Simulation summary

hexagonal Mg2LaHgP3 in P63/mmc, #194 was studied in DFT (r2SCAN) (remark: doubtful: the smearing may have much effect on the result; without LO-TO splitting), where its top zone-centre optical mode equals 378 cm-1.
Within DFT (PBEsol), orthorhombic GaAl2P3 in Imm2, #44 ((001) plane strained biaxially by +1%) is found to have a V/N of 20.5 Å³/atom.